Simulation summary

Compound, Space group, System, Functional, Remark, Result
Mo2SSe3, -, "two-dimensional (2D) nanosheet, uniaxial Δa/a_0 = +2%, with a the shortest lattice vector", DFT-PBE, -, in-plane lateral strain -0.483 %
Li2O6SnW, R3, -, mBJ, -, theoretical E_g (direct) 3.949 eV
In3SbBi2, Pmm2, "+2% biaxial strain in the (001) plane, other dimensions held", PBE+D3, -, average in-plane stress (tensile positive) 1.664 GPa
BiNiO2S, P4mm, -, DFT-PBE, -, electronic density of states near the Fermi level (within about 0.2 eV) 0.631 states/eV per atom; spin polarization near the Fermi level 11.92 %; largest local magnetic moment (spin contribution) 0.342 μB
gallium monosulfide, -, "two-dimensional (2D) nanosheet, biaxial strain ε_∥ = -3%", rev-vdW-DF2, -, ionization potential 6.42 eV
Ga5AlP5As, Cm, -, r2SCAN+rVV10, doubtful, average electron effective mass 0.26 mₑ
Cl10CoCs6Zn, I-42m, -, DFT-PBEsol, -, a-axis lattice constant 9.126 angstrom; c lattice constant 14.29 angstrom; ρ_calc 3.562 g/cm3; average nearest-neighbor distance 2.769 angstrom; shortest bond length from Cl to its first coordination sphere 2.221 angstrom; maximum first-shell Cl–neighbour separation r_max 3.572 angstrom
Al8Co3Cu3Ni2, Pmm2, -, DFT-r2SCAN, -, electronic density of states near the Fermi level (within about 0.4 eV) 0.310 states/eV per atom; spin polarization near the Fermi level 6.32 %; largest local magnetic moment (spin contribution) 0.732 μB
NbO5Ta, Imma, -, DFT-PBE, -, theoretical E_g (direct) 2.023 eV
Mo2Rh3, P-3m1, P = 10 GPa, CHGNet 0.3.0 (machine-learned potential), -, mean atomic volume 14.4 Å^3/atom
HfWCN, R3m, -, rev-vdW-DF2, -, electronic density of states near the Fermi level (within about 0.2 eV) 0.316 states/eV per atom; average band velocity magnitude at E_F 6.272 10⁵ m/s
Ni2PdPtSi4, Pm, +1.2% equibiaxial strain in (100), DFT-PBEsol, -, mean atomic volume 13.5 Å^3/atom